First-principles data

Q: What does PBEsol give for the (110) surface of Y4Au3Zn intermetallic [P4/mmm] (12.6 Å thick film)?
A: The surface energy is 1.1 J/m2.

Q: What does HSE06 give for the Sb_S defect in ordered PtS0.5Se0.5 [P-4m2] (1 out of 8)?
A: The substitution energy is 2.2 eV.